Simulation summary

compound & system & method & remark & E$_{ads}$ of the molecule (negative = bound) [eV] \\
\hline
pristine W(110) & tetrakis(dimethylamido)hafnium adsorbed on a full inhibitor layer of acetylacetone (enol) (bound by Hacac → C5H7O2* + ½ H2; 2.7 per nm²), 1.48 nm² surface unit cell & r²SCAN+rVV10 & not checked against measurements & -0.78 \\
a-SiO$_2$ with a surface OH coverage of 4.1 per nm² & tricarbonyl(trimethylenemethane)ruthenium adsorbed on a full inhibitor layer of (tert-butyl)(dimethylamino)dimethylsilane (bound by SiMe2(tBu)(NMe2) + H* → SiC6H15* + C2H7N; 2.1 per nm²), 1.45 nm² surface unit cell & ωB97M-V//r²SCAN+rVV10 & not checked against measurements; one patch of a glass that a learned potential made; the slab has a lower form & -0.74 \\
amorphous Si3N4 with 4.3 NH2 and 4.3 NH per nm² & MoCl5 adsorbed on a full inhibitor layer of trichloro(propyl)silane (bound by Si(nPr)Cl3 + H* → SiC3H7Cl2* + HCl; 2.6 per nm²), 1.16 nm² cell & rev-vdW-DF2//r²SCAN+rVV10 & not checked against measurements; one patch of a glass that a learned potential made; the slab has a lower form & -0.67 \\
O-terminated TiN(111) with 1 ML O on the sites of the next N layer and H on 1/3 of the O atoms & (cyclopentadienyl)tris(dimethylamido)hafnium adsorbed, 0.93 nm² surface unit cell & RPBE//r²SCAN+rVV10 & not checked against measurements; crowded by its periodic images & 0.89 \\
a-Al$_2$O$_3$ with a surface OH coverage of 7.2 per nm² & tetrakis(dimethylamido)hafnium adsorbed on a full inhibitor layer of bis(dimethylamino)dimethylsilane (bound by SiMe2(NMe2)2 + H* → SiC4H12N* + C2H7N; 1.8 per nm²), 1.11 nm² surface unit cell & HSE06-D3(BJ)//r²SCAN+rVV10 & not checked against measurements; one patch of a glass that a learned potential made; the slab has a lower form & -0.68 \\
bare Ru(0001) & tetrakis(dimethylamido)hafnium adsorbed on a full inhibitor layer of acetic acid (bound by AcOH → C2H3O2* + ½ H2; 7.6 per nm²), 1.57 nm² cell & r²SCAN+rVV10 & not checked against measurements & -0.59 \\
amorphous HfO2 with 6.7 OH per nm² & tetrakis(tert-butoxo)hafnium adsorbed on a full inhibitor layer of trimethoxy(propyl)silane (bound by Si(nPr)(OMe)3 + H* → SiC5H13O2* + CH4O; 2.5 per nm²), less one molecule per cell,, 1.19 nm² cell & r²SCAN+rVV10 & not checked against measurements; crowded by its periodic images; one patch of a glass that a learned potential made & -1.15 \\